Crystal, Space group, Functional, Theoretical band gap [eV]
MgCr2V2S8, Imm2, hybrid DFT (HSE06), 1.5
Li2CdGeO4, Pmn21, DFT (r2SCAN), 3.1
SrMg2Bi2, P-3m1, hybrid DFT (HSE06), 1.1
Cd4Te3Se, Pmm2, G0W0 with spin-orbit coupling, 1.4